First-principles data

formula  symmetry  case  method  remark  result
CaPtH4  Immm  -  r2SCAN+rVV10+SOC  -  formation energy from the elements -0.55 eV atom⁻¹
Ba2LaRuO6  P-1  Ra substituting for La, 1 in 4  N12  not the ground state  cell spin magnetic moment 11 Bohr magnetons
YBiO2I2  P4mm  two-dimensional crystal, 2 ML  LDA  -  calculated minimum direct band gap 2.079 eV
MnFe3Pt4Ni8  Pmm2  Au(Pt) center (site 2 of 4), 25% Au-doped  HSE06  -  DOS near E_F (about ±0.4 eV) 0.226 states/eV per atom; spin polarisation near the Fermi level -18.87 %; cell spin magnetic moment 22.27 Bohr magnetons; maximum atom-resolved spin moment 4.009 Bohr magnetons
NiAuTe4  P2/m  H(i)^{0} center, 24-atom host supercell, chemical potentials taken from the elemental phases  r2SCAN+rVV10  -  formation enthalpy 0.61 eV
RuWO5  Amm2  with -0.75% equibiaxial strain parallel to (100) in the ordered crystal's frame  HSE06  -  DOS near E_F (about ±0.4 eV) 0.141 states/eV per atom
Ru4Rh(10-11) surface  P-3m1  thickness t = 9.3 Å  PBEsol  -  surface energy per unit area 3.44 J/m2
BaIr2Sn2  -  (010) film, about 12 Å thick (on the ordered crystal's own axes), with Si for the outermost Sn  PBEsol  -  DOS near E_F (about ±0.2 eV) 0.449 states/eV per atom
ZrAu  P4/nmm  In substituting for Au, 1 in 16  SOGGA  doubtful: it includes the strain energy of another functional's geometry  substitution energy E_sub 0.79 eV
Ta2AuAl(100) surface  I4/mmm  thickness t = 9.7 Å  vdW-DF3-opt1  doubtful: it includes the strain energy of another functional's geometry  surface energy per unit area 2.43 J/m2
TaSnSSe3  Pm  sheet, 1 layer  HSE06+D3(BJ)  doubtful  vacuum work function 5.21 eV
Zr2TiC2(010) surface  C2/m  thickness t = 4.7 Å  PET-OMat-S (machine-learned potential)  -  surface energy per unit area 1.58 J/m2
NiCu2Sn4  C2/m  -  PET-OMat-S (machine-learned potential)  -  Voigt–Reuss–Hill shear modulus 29.87 GPa; E_Hill 79.55 GPa; Voigt-Reuss-Hill Poisson ratio ν_VRH 0.332; isotropic aggregate V_P 3.835 km s⁻¹; speed of sound (shear waves, polycrystal) 1.924 km s⁻¹; θ_D^el 239.0 K
Ge5Si2C  Pm  V(C)^{0} center, simulation box of 32 atoms  HSE06  -  DOS near E_F (about ±0.4 eV) 0.145 states/eV per atom
BaScAuSe3  Cmcm  Sr(Ba) center, substitution level 1/6  DD-RSH-CAM+SOC  -  calculated maximum gap around the Fermi energy 1.775 eV; calculated HOMO-LUMO energy gap ΔE_HL 1.775 eV
ordered Mg0.25Zn0.75S  Cm  Ga(Zn) center (site 1 of 3), substitution level 1/12  LDA  doubtful  cell spin magnetic moment 0.005 Bohr magnetons; maximum atom-resolved spin moment 0.001 Bohr magnetons